Calculated properties

| compound | case | method | remark | result |
|---|---|---|---|---|
| clean (11-20) surface of the 4H polytype of SiC | Cl atom (bonded to Hf; Cl-Hf 2.32 Å) of intact adsorbed HfCl4, surface concentration Γ = 0.93 nm⁻² | r2SCAN ΔSCF on r2SCAN+rVV10 geometries | its lab check passed, but had no case like this | binding energy Eb of the chlorine 2p3/2 level with respect to the vacuum level of the surface without adsorbates (calibrated to one measured line) 204.78 eV |
| an extra Cl atom in amorphous W2N | mean over cells | r2SCAN on a learned potential's geometries | a learned potential made the glass; too high, as those sites weren't relaxed in DFT | median site energy of the other sites relative to the most stable site 3.62 eV |
| threefold-coordinated Si with two O and one Si neighbours and an unpaired dangling bond, near the SiO2/Si(110) interface | 1.4 Å into the amorphous SiO2 from interface 1, total charge -1, reaction: Si-H → bare Si + H in a nearby bond | DFT (r2SCAN) | one path at one site in one model; the bonds that change differ from those named; a carrier stays in the bands, so the reacting atoms have another charge; the same calculation in HSE06 missed its lab check | energy of reaction (final minus initial state) 2.58 eV |
| AlN | substitutional carbon impurity at the nitrogen site paired with a substitutional germanium impurity at the aluminum site, charge -1, spin 1/2, about Cs symmetry, nucleus: Al with 4 N at 1.87 to 1.91 Å, 2.95 Å from the atom with the most spin, mean of 2 alike | PBEsol on HSE06 geometries | this charge is never the stable one; the isotropic part lacks core polarization | ²⁷Al isotropic hyperfine coupling constant -5.73 MHz; axial part b of the aluminum-27 hyperfine interaction (A∥ = A_iso + 2b) 1.34 MHz |